First-principles data

Compound; Symmetry; Case; Functional; Remark; Result; observed
MgTlAlTe4; I-4; on the lattice of MgInAlTe4; PBE0; -; calculated direct band gap 2.136 eV; -
MnCo3; P63/mmc; -; DFT (PBEsol); -; volume 10.0 Å3/atom; -
CdHg3Mg4S2Se6; Cm; -2% uniaxial strain along [010]; DFT (PBEsol); doubtful: the gap is so narrow that the bands may be inverted; directionally averaged hole effective mass (harmonic mean) 0.130 m₀; -
α-TeVO4; -; +1% biaxial strain in the (100) plane; HSEsol; -; calculated band gap Eg 2.43 eV; -
HfTi2PtSe8; No. 10; +2.4% shear strain between [100] and [010]; r2SCAN+rVV10; -; "avg. NN distance rNN 2.557 Å; smallest first-neighbour distance of hafnium 2.628 Å; d_max from Hf to its first coordination shell 2.657 Å"; -
21H-carborundum; No. 156; +2% biaxial strain in the (0001) plane, other dimensions held; GFN1-xTB (tight binding); -; directionally averaged hole effective mass (harmonic mean) 0.868 m₀; unstrained SiC (phase not stated): hole mass = 1 m_e (mean value)
In2Ge2O5; No. 164; -; DFT (PBEsol); doubtful: it includes the strain energy of another functional's geometry; formation energy -1.09 eV/atom; -
Be3Zn3Se4Te2; P3m1; -; DFT (PBEsol); -; conduction-band effective mass 0.17 m₀; -